| Crystal | Symmetry | System | Method | Remark | Result |
|---|---|---|---|---|---|
| tantalum tungsten carbide Ta$_2$WC$_3$ | #139 | - | r²SCAN | - | electronic DOS in a window of about ±0.2 eV centered on the Fermi energy 0.364 states/eV per atom |
| magnesium cadmium mercury telluride MgCdHg$_2$Te$_4$ | #121 | substitutional Ga impurity at the Hg site (Ga$_{Hg}$), 1 in 8 | LDA | doubtful: it includes the strain energy of another functional's geometry | substitution energy 0.20 eV |
| tantalum molybdenum silicide TaMoSi | #62 | (100) face, 3.4 Å film | PBEsol+DMFT | - | largest local d moment surviving at long times in the paramagnet 0.105 Bohr magnetons; maximum short-time (τ = 0) d-shell moment 1.765 Bohr magnetons; quasiparticle mass enhancement 1/Z 1.057 |
| CaGaAl2 | Pnma | (001) surface, 5.6 Å film | PBEsol | doubtful | work function 3.85 eV |
| SbSeCl | - | substitutional Br impurity at the Cl site (Br$_{Cl}$) in a sheet, 1 in 12 | HISS+SOC | - | calculated largest energy gap near the Fermi level 2.027 eV; calculated energy gap between occupied and unoccupied states 2.027 eV |
| magnesium cadmium selenide MgCdSe$_2$ | #8 | (010) face, 4.3 Å film | HSE06 | - | mean nearest-neighbor separation 2.519 angstrom; height difference between the highest and lowest nuclei in the film 2.623 angstrom; shortest interatomic distance 2.493 angstrom |
| Ba-Ca-Mg compound BaCa$_2$Mg | #123 | - | r2SCAN+D3(BJ)-ATM+SOC | - | electronic DOS in a window of about ±0.4 eV centered on the Fermi energy 1.142 states/eV per atom |
| MgMnTeSe | #25 | - | GW (G0W0@r2SCAN) | - | calculated energy band gap 2.17 eV |